Simulation summary

Within r²SCAN, CoAl [Pm-3m] (in shear on (001) along [100], other stresses relaxed) (remark: run without spin, though a magnetic state lies lower at the highest stress) is found to have a lowest phonon frequency (over a small supercell's wavevectors without the translations, negative if imaginary, at 24.5% shear strain) of 2.70 THz.

RuSi [Pm-3m] (compression ∥ [110], all other σij = 0) was studied in r²SCAN (remark: run without spin, though a magnetic state lies lower at the highest stress; past the first instability in r2SCAN), where its lowest phonon frequency (over a small supercell's wavevectors without the translations, negative if imaginary, at 10% compressive strain) equals -3.25 THz and its lowest phonon frequency (over a small supercell's wavevectors without the translations, negative if imaginary, at 12% compressive strain) equals -4.46 THz.

Ge [P6₃/mmc] (hexagonal-diamond structure, in tension along [10-10], other stresses relaxed) was studied in r²SCAN, where its lowest phonon frequency (over a small supercell's wavevectors without the translations, negative if imaginary, at 17.5% tensile strain) equals 1.48 THz.